Computed values

[r2SCAN] antiferroelectric PZO, Au_Pb center, 4h site, CN = 8 (O), d_avg = 2.73 Å: Au–O nearest-neighbour bond length for charge +3 = 2.02 Å, Δr(Au) from the lattice site, q = +3 = 1.19 Å, Au–O nearest-neighbour bond length for charge +1 = 1.99 Å, Δr(Au) from the lattice site, q = +1 = 1.36 Å, Au–O nearest-neighbour bond length for charge -1 = 2.12 Å, Δr(Au) from the lattice site, q = -1 = 0.57 Å